{"formula": "SiH3SiHSiH3 adsorbed on Si-terminated CoSi2(111) carrying 4.0 preadsorbed C5H5 per nm²", "case": "supercell area of 1.49 nm²", "xc": "RPBE//rev-vdW-DF2", "remark": "the same calculation in rev-vdW-DF2 missed its lab check on clean surfaces; a bond is so stretched that an adsorbate may be little more than its pieces; the layer rearranges into a higher form than its reference, and a lower one may exist; an adsorbed state may be short-lived; the layer has a lower arrangement that the search missed; the clean surface was searched harder than the layer; the clean surface's cell may differ in width", "ΔΔE_ads vs. clean surface (positive = weaker binding) [eV]": 2.25}
{"formula": "amorphous InGaZnO4 with 6.9 OH/nm²", "case": "band of the Si-O stretch of O bonded to Ga and Si (one mode per cell) at the reacting site before the step O-Si(SiCl3)Cl2* + H2O → O-Si(SiCl3)Cl(OH)* + HCl (earlier: Si2Cl6 binds at O-H and loses Cl as HCl; SiCl3 = trichlorosilyl), 1.2 nm² surface cell", "xc": "r²SCAN+rVV10", "remark": "not checked against measurements; one small patch, and a learned potential made the glass", "infrared intensity per cell for polarization perpendicular to the surface [km/mol]": 36}
{"formula": "H diffusion along the coincidence interface of Cu(111) with Ta-terminated trigonal Ta2N(0001)", "case": "near-coincidence 13:9 cell, rotated through 13.9°, Ta2N layer under -1.2% and -1.2% in-plane strain", "xc": "RPBE", "remark": "the same calculation in r2SCAN missed its lab check; an idealized interface", "migration activation energy E_m of the H interstitial along [-101] [eV]": 0.49, "migration activation energy E_m of the H interstitial along [1-21] [eV]": 0.49}
{"formula": "the aqueous cleavage of the Si-O bond of SiF3-OZr(OH)3 (a cluster model of a silicate of Zr) by F⁻", "case": "3 further explicit waters, etchant at 1 mol/L, associative path", "xc": "PBE0-D3(BJ)/SMD//B3LYP-D4", "remark": "this method missed its lab check; includes the metal's uptake of water; the metal may hold too few waters; forms with a further bridge, which can be much lower, were left out", "ΔG of the reactant complex vs. separated reactants (25 °C) [kJ/mol]": -17.2, "first transition-state free energy referenced to the reactants at infinite separation (silicon–fluorine bond formation, 25 °C) [kJ/mol]": -9.9, "free-energy difference at 25 °C (first intermediate, an adduct, minus separated reactants) [kJ/mol]": -29.8, "free energy of the second transition state (2 hydrogen transfers) with respect to the isolated reactants at 25 °C [kJ/mol]": 0.4, "ΔG of the second intermediate vs. separated reactants (adduct, 25 °C) [kJ/mol]": -14.1, "Gibbs free energy of TS3 (Si–O bond formation with H transfer) relative to the separated reactants at 25 °C [kJ/mol]": 7.9}
{"formula": "MgZnSe2", "sg": "P-4m2", "case": "Na on Zn's site, an ordered alloy", "xc": "HSE06 hybrid DFT", "remark": "this charge state isn't settled", "minimum Na–Se interatomic distance in charge state +1 [angstrom]": 2.60, "off-center displacement of Na (charge state +1) [angstrom]": 0.78, "minimum Na–Se interatomic distance in charge state -1 [angstrom]": 2.69, "off-center displacement of Na (charge state -1) [angstrom]": 0.02}
{"formula": "amorphous Ga-Zn-O with Ga:Zn = 5:1", "case": "O atom (bonded to 3 Ga and 1 Zn; 3.19 Å from the defect) at interstitial H (charge -1; as a hydroxyl; nearest metals Zn at 2.5 Å, Ga at 2.5 Å, Zn at 2.6 Å, Ga at 2.8 Å and Ga at 3.0 Å)", "xc": "r2SCAN meta-GGA", "remark": "such values missed their lab check; a learned potential made the glass; metals trap two of the electrons", "C_Q (e²qQ/h) of ¹⁷O [MHz]": -2.69, "electric-field-gradient (EFG) asymmetry η": 0.67}
{"formula": "amorphous In-Zn-O with In:Zn = 1:3", "case": "O atom (bonded to 1 In and 3 Zn; 3.79 Å from the defect) at two interstitial H from a split H2 (charge 0; as one H on metal and a hydroxyl; the metals nearest to either H are Zn at 1.6 Å, Zn at 2.3 Å, Zn at 2.4 Å, Zn at 2.4 Å and Zn at 2.6 Å)", "xc": "r2SCAN meta-GGA", "remark": "such values missed their lab check; a learned potential made the glass", "C_Q (e²qQ/h) of ¹⁷O [MHz]": 0.82, "electric-field-gradient (EFG) asymmetry η": 0.26}
{"formula": "beta-Ga2O3", "case": "native oxygen interstitial next to hydrogen in an interstitial position, spin-polarized, total moment 0 μB at charge state +1 and 1 μB at charge state 0", "xc": "DD-r²SCAN", "remark": "one charge is never the lowest (negative U)", "transition level ε(+/0) measured from the VBM [eV]": 3.67, "transition level ε(+/0) measured down from the CBM [eV]": 1.87}
{"formula": "zirconium at the coincidence-lattice interface of molybdenum (110) with the tantalum-terminated (0001) face of WC-type TaN", "case": "A = 1.05 nm² per solute, coincidence lattice of 15:14 surface meshes, azimuthal rotation 0.4°, TaN strained by 1.4% and -0.7%", "xc": "RPBE", "remark": "not checked against measurements; an idealized interface, with no sites tried inside the TaN", "minimum segregation energy over all sites, relative to a substitutional site in bulk Mo (negative if bound) [eV]": 0.08}
{"formula": "In", "sg": "No. 139", "case": "body-centred tetragonal structure, in shear on (011) along [100], other stresses relaxed", "xc": "r2SCAN meta-GGA", "remark": "in r2SCAN the structure is unstable, or nearly so, even before it's strained", "length of the most stretched In–In bond at 0% shear strain [angstrom]": 3.401, "length of the most stretched In–In bond at 1.4% shear strain [angstrom]": 3.422, "length of the most stretched In–In bond at 3.5% shear strain [angstrom]": 3.460, "length of the most stretched In–In bond at 5.2% shear strain [angstrom]": 3.506, "length of the most stretched In–In bond at 6.1% shear strain [angstrom]": 3.531, "length of the most stretched In–In bond at 7% shear strain [angstrom]": 3.555}
{"formula": "bond scission of adsorbed CH3NC(CH3)(O)O that gives CH3NC(CH3)O* and O* on copper (111)", "xc": "r²SCAN+rVV10//rev-vdW-DF2", "remark": "not checked against measurements", "reaction energy E_rxn, non-interacting separate adsorbates [eV]": -1.12}
{"formula": "pristine MgO(100) surface", "case": "reaction H2 → H* + H* (dissociative adsorption), 1.41 nm² supercell", "xc": "rev-vdW-DF2//r²SCAN+rVV10", "remark": "not checked against measurements", "pre-reaction adsorption energy, negative when bound [eV]": -0.05}